Calculated properties

Q: What does DFT-HSE06 give for tetragonal TaRu3Al2 (space group P4/mmm)?
A: The ΔE_f is -0.90 eV per atom.

Task: estimate the PET-OMat-S (machine-learned potential) result for InBi (space group P4/nmm).
Answer: ΔE_f 0.02 eV per atom

Task: estimate the DFT-r2SCAN result for monoclinic Ga3AlNSb2As (space group Pm).
Answer: ΔE_f -0.21 eV per atom

Task: estimate the DFT-PBEsol result for rhombohedral Ga5Al2P3Sb4 (space group R3m).
Answer: ΔE_f -0.20 eV per atom

Task: estimate the DFT-r2SCAN result for Al2LaZn3 (space group P6/mmm).
Answer: ΔE_f -0.30 eV per atom

Task: estimate the DFT-r2SCAN result for Gd4P3Sb (space group Cmmm).
Answer: ΔE_f -1.63 eV per atom

Q: What does DFT-HSE06 give for tetragonal Ba2AgSbO6 (space group I4/m)?
A: The ΔE_f is -1.67 eV per atom.

Q: What does MACE-MPA-0+D3(BJ) (machine-learned potential) give for monoclinic MgCd2Zn3Se6 (space group Cm)?
A: The ΔE_f is -0.72 eV per atom.

Task: estimate the DFT-r2SCAN result for YScCS (space group P-3m1).
Answer: ΔE_f -1.55 eV per atom

Task: estimate the DFT-r2SCAN result for SrCaSe6 (space group P-4).
Answer: ΔE_f -1.07 eV per atom

Q: What does rVV10 give for tetragonal ZnLaPt (space group P4/nmm)?
A: The ΔE_f is -0.87 eV per atom.

Task: estimate the optB88-vdW result for hexagonal WTiGe2 (space group P-6m2).
Answer: ΔE_f -0.04 eV per atom

Q: What does RPA@r2SCAN give for WC-type NbN (remark: doubtful: it includes the strain energy of another functional's geometry)?
A: The ΔE_f is -1.23 eV per atom.
Measurements on NbN (hexagonal) find a formation enthalpy of -56.8 kcal/mol.

Q: What does DFT-HSE06 give for Mn2CdZnO4 (space group I-42m) (remark: not the ground state)?
A: The ΔE_f is -1.56 eV per atom.

Task: estimate the RPA@r2SCAN result for trigonal B3GaP4 (space group P3m1).
Answer: ΔE_f -0.30 eV per atom

Q: What does DFT-PBEsol give for cubic WIr3 (space group Pm-3m)?
A: The ΔE_f is -0.29 eV per atom.

Q: What does DFT-r2SCAN give for tetragonal TaW2Nb2 (space group I4/mmm)?
A: The ΔE_f is -0.06 eV per atom.

Q: What does DFT (LDA) give for orthorhombic HfZr2Pt3In3 (space group Amm2) (remark: doubtful: it includes the strain energy of another functional's geometry)?
A: The ΔE_f is -0.82 eV per atom.

Q: What does DFT-PBEsol give for hexagonal RbZnAs (space group P63/mmc)?
A: The ΔE_f is -0.41 eV per atom.

Task: estimate the vdW-DF-cx result for trigonal TiSi4C5 (space group P3m1).
Answer: ΔE_f -0.21 eV per atom

Q: What does MS-B86bl give for cubic Ti2WCu (space group Fm-3m)?
A: The ΔE_f is -0.04 eV per atom.

Q: What does SOGGA11 give for monoclinic Ba6STeSe4 (space group C2/m) (remark: doubtful: it includes the strain energy of another functional's geometry)?
A: The ΔE_f is -1.93 eV per atom.

Q: What does OFR2 give for PtNiSi4 (space group R-3m)?
A: The ΔE_f is -0.36 eV per atom.

Q: What does DFT (LDA) give for tetragonal NiAu4Ag (space group P4/mmm)?
A: The ΔE_f is 0.00 eV per atom.

Task: estimate the r2SCAN+SOC result for cubic LaZnCu4 (space group F-43m).
Answer: ΔE_f -0.15 eV per atom

Q: What does vdW-DF-cx give for monoclinic ordered Sn0.5Ge0.5Te (space group Cm)?
A: The ΔE_f is -0.23 eV per atom.

Task: estimate the r2SCAN+rVV10 result for cubic TiPdNiSi (space group F-43m).
Answer: ΔE_f -0.57 eV per atom

Task: estimate the DFT (LDA) result for trigonal Be3Cu5S6Se2 (space group P3m1).
Answer: ΔE_f -0.55 eV per atom

Task: estimate the DFT-PBEsol result for orthorhombic Sr3Ga4 (space group Immm).
Answer: ΔE_f -0.46 eV per atom

Q: What does HSE06+D3(BJ) give for triclinic AlGaNP (space group P1)?
A: The ΔE_f is -0.53 eV per atom.

Task: estimate the PBEsol+D3(BJ) result for tetragonal LiAg2SbS4 (space group I-4) (remark: doubtful: it includes the strain energy of another functional's geometry).
Answer: ΔE_f -0.37 eV per atom

Q: What does SG4 give for trigonal Nb7MoC4 (space group P3m1)?
A: The ΔE_f is -0.53 eV per atom.